Simulation summary

* orthorhombic Al2Au3(100) surface (Pnma), 11.9 Å thick: r2SCAN electron work function 4.41 eV
* trigonal BiCdCl6K(11-20) surface (P312), 13.8 Å thick: AM05 electron affinity (EA) 3.55 eV
* rocksalt CTa (Fm-3m), As at the Ta position, substituted fraction x = 1/27: PBEsol substitution energy 4.85 eV
* tetragonal InLaMg2Si (I4mm): HSE06 electronic density of states near the Fermi level (within about 0.2 eV) 0.452 states/eV per atom
* padmaite (BiPdSe), Pt at the Pd position, substituted fraction x = 1/8: r2SCAN substitution energy 0.00 eV
* monoclinic MgPbSSe (P2/m): HLE17 me* 0.37 m₀
* orthorhombic Co2Fe3Si3 (Cmmm): r2SCAN mean atomic volume 10.6 A^3/atom
* MgPt9Al2 (P4/mmm), neutral Al vacancy, 48-atom cell, from the pure elements: OFR2 (remark: doubtful: it includes the strain energy of another functional's geometry) formation enthalpy 3.50 eV
* cubic PbS2 (Pa-3): r²SCAN+SOC calculated direct gap Eg,dir 0.709 eV
* trigonal GaHRbSb(11-20) surface (P3m1), 8.7 Å thick: r2SCAN IP 4.26 eV
* hexagonal AsPdSr (P6_3/mmc): optB88-vdW (remark: doubtful) electronic density of states near the Fermi level (within about 0.4 eV) 0.627 states/eV per atom
* monoclinic SeTeZn2 (Cm), Bi at the Te position (site 2 of 3), substituted fraction x = 1/9: r2SCAN a-axis lattice constant 15.58 Å, length of lattice vector b 4.100 Å, c lattice constant 10.00 Å, ⟨dNN⟩ (dopant site, 4-fold coordination) 2.659 Å, volume change per atom 0.249 %
* cubic I6MnRb2 (Fm-3m), neutral I-site vacancy, periodic cell with 36 atoms: PBEsol (remark: doubtful: the moment doesn't fit the electron count, so bands are partly filled on this k-mesh) total spin moment per cell 13.23 μ_B, largest local magnetic moment (spin contribution) 3.665 μ_B
* MgNiH3 (Pm-3m): mBEEF calculated band gap 0.00 eV
* tetragonal Ga2LaSc (P4/mmm), Li at the Ga position, x_Li = 5%: optPBE-vdW electronic density of states near the Fermi level (within about 0.4 eV) 0.688 states/eV per atom
* monoclinic CaPS3 (C2/m), two-dimensional crystal, 1L: PET-MAD-S 1.6+D3(BJ) (machine-learned potential) cleavage energy 0.23 J/m²